Calculated properties

Task: estimate the DFT-PBEsol result for HfGe₃O₈ in #65.
Answer: modulus of rigidity (Hill average) 118.9 GPa, E_Hill 303.0 GPa, ν_VRH 0.274, polycrystalline longitudinal sound velocity 7.334 km s⁻¹ and polycrystalline transverse sound velocity 4.093 km s⁻¹

Task: estimate the DFT-r2SCAN result for TaNbAs2 in Pc.
Answer: theoretical density 10.06 g/cm3, mean nearest-neighbour distance 2.616 Å, a-axis length 4.879 Å, b lattice parameter 4.879 Å, c lattice constant 6.359 Å and conventional-cell β 112.6 deg